First-principles data

Formula & Symmetry & System & Method & Remark & Result \\
\hline
CdZn2S2Te & Imm2 & P substituting for Te, 1 in 5 & r²SCAN+D4 & - & net spin moment of the cell 1 μB; largest spin moment on one atom 0.290 μB \\
K6InTe4Cl & P63mc & Sb substituting for Te (4-fold site), 1 in 8 & PBEsol & - & net spin moment of the cell 1 μB; largest spin moment on one atom 0.348 μB \\
Ti3InN & R-3m & S substituting for N, 1 in 7 & r²SCAN+rVV10 & doubtful: the cells may be in different spin or electronic states, so their differences needn't come from the stated change & net spin moment of the cell 11.04 μB \\
kesterite Cu$_{2}$Se$_{4}$SnZn & - & vanadium replacing copper (site 1 of 2), 1 of 8 replaced & r2SCAN & doubtful: the moment doesn't fit the electron count, so bands are partly filled on this k-mesh & net spin moment of the cell 3.189 μB; largest spin moment on one atom 2.482 μB \\
CdSnO3 & P21/m & Bi substituting for Sn, 1 in 6 & PBEsol & doubtful & net spin moment of the cell 0.125 μB; largest spin moment on one atom 0.019 μB \\
B$_{5}$N$_{3}$P$_{2}$ & Imm2 & neutral boron vacancy defect (next to 3 N), 70 atoms per supercell & HLE17 & - & net spin moment of the cell 1.003 μB; largest spin moment on one atom 0.358 μB \\
RaCd2P2 & I4/mmm & neutral P vacancy, 25-atom cell & mBJ & - & net spin moment of the cell 1 μB; largest spin moment on one atom 0.039 μB \\
yttrium scandium nitride Y$_{3}$Sc$_{4}$N$_{7}$ & Imm2 & silicon replacing nitrogen (site 3 of 7), 1 of 14 replaced & PBEsol & doubtful & net spin moment of the cell 0.146 μB; largest spin moment on one atom 0.040 μB \\